DFT results

RPBE ΔSCF on r2SCAN+rVV10 geometries run on pristine copper (111) substrate, Cl atom (bonded to Al, and to Cu of the surface; Cl-Al 2.17 Å, Cl-surface Cu 2.56 Å; one of 2 alike) of intact adsorbed Al2Cl6, surface coverage 1.14 nm⁻² (remark: not checked against measurements; partly dissociated, with a bond stretched by over 18%; at best metastable, as a reacted form is lower) finished: core-level Cl 2p3/2 binding-energy shift (relative to Cl bonded to Al in gaseous Al2Cl6, after adding the adsorbate-free surface's work function) = -2.23 eV
PBEsol ΔSCF on r2SCAN+rVV10 geometries run on pristine tungsten (110) substrate, O atom (in C5H7O2; bonded to C, and to 3 W of the surface) of the adsorbed product of the step Cu(acac)2 → Cu(acac)* + acac*, surface coverage 0.88 nm⁻² (remark: its lab check passed, but had no case like this; the product may have lower forms) finished: core-level O 1s binding energy (from the Fermi level, calibrated to one measured line) = 532.37 eV
DD-r2SCAN run on GaN (gallium nitride), Fe_Ga-V_N associate, energetically preferred configuration in each charge state (remark: not checked against measurements) finished: relaxation volume (charge +1, Fermi level at the valence band top) = -0.5 Å³, relaxation volume (charge +1, Fermi level at the conduction band bottom) = 5.5 Å³, slope of the formation energy with tensile biaxial strain in the (001) plane (charge +1, Fermi level at the valence band top) = -25 meV/%, slope of the formation energy with tensile strain under uniaxial stress along [100] (charge +1, Fermi level at the valence band top, minimum over orientations) = -11 meV/%, slope of the formation energy with tensile strain under uniaxial stress along [100] (charge +1, Fermi level at the valence band top, maximum over orientations) = -3 meV/%
r2SCAN on r2SCAN+rVV10 geometries run on amorphous phase of ZrO2, reaction Zr-O + H2S → Zr-SH + H-O of one molecule with one Zr-O bond, bond selected as typical, Zr–O distance 2.13 Å, first shell of 7 O for the attacked Zr and 3 Zr for the leaving O, Zr–O–Zr angles involving the bond 123°, 127° (remark: the same calculation in r2SCAN+rVV10 missed its lab check on reaction energies; a learned potential made the glass; other bonds change too; the search is unsure in glasses with a metal; the molecule splits at another bond first; the attacked bond doesn't fully break) finished: reaction energy (from the free gas and the empty glass, negative if favourable) = 1.12 eV
DD-r2SCAN run on GaAs (gallium arsenide), Ga_As-Zn_Ga associate, energetically preferred configuration in each charge state (remark: the spin is unsure) finished: lowest principal value of the elastic dipole (positive if it expands the crystal) (charge +1, Fermi level at the valence band top) = 0.5 eV, middle principal value of the elastic dipole (positive if it expands the crystal) (charge +1, Fermi level at the valence band top) = 5.6 eV, highest principal value of the elastic dipole (positive if it expands the crystal) (charge +1, Fermi level at the valence band top) = 5.6 eV
LAK on r2SCAN geometries run on In-Zn-O in the amorphous phase (In:Zn at. ratio 5:1), O atom (bonded to 4 In; 3.14 Å from the defect) at an O vacancy (charge 0; the missing O was bonded to 1 In and 2 Zn; nearest metals Zn at 1.6 Å, Zn at 1.6 Å, In at 1.8 Å, In at 3.1 Å and In at 3.6 Å) (remark: such values missed their lab check; a learned potential made the glass; the sign means little, as η is near 1) finished: quadrupole coupling C_Q of ¹⁷O = 1.57 MHz
HSE run on monoclinic HfO2 (space group P21/c), La on Hf's site next to interstitial Li, charge +1, spin 1/2, about C1 symmetry, nucleus: Hf with 7 O at 2.03 to 2.73 Å and 1 Li at 2.58 Å, 2.73 Å from the atom with the most spin finished: net spin on the atom (in its Voronoi cell) = -0.012 electrons, net p spin on the atom (in its PAW sphere) = -0.001 electrons, net d spin on the atom (in its PAW sphere) = -0.011 electrons
ωB97M-V/SMD//B3LYP-D4 run on first transition state in the aqueous cleavage of the Si-N bond of Si(OH)3-N(SiH3)2 (a cluster model of silicon nitride) by acetic acid, 3 further explicit waters, etchant at 1 mol/L, associative path; at this point: Si-O forms finished: Si-N Wiberg bond order (bond to the leaving group) = 0.56, intrinsic atomic orbital charge on the central Si = 1.86 e, intrinsic atomic orbital charge on the leaving N = -1.12 e, Si-O Wiberg bond order (forming bond) = 0.07